| crystal | case | method | remark | E_ads − E_ads(clean surface), positive if weaker [eV] |
|---|---|---|---|---|
| NO on Ru(0001) precovered with C10H14 (p-cymene) at 0.6 per nm² | 1.59 nm² cell, cymene: p-cymene | optB88-vdW//rev-vdW-DF2 | the same calculation in rev-vdW-DF2 missed its lab check on clean surfaces; the clean surface's cell may differ in width | -0.13 |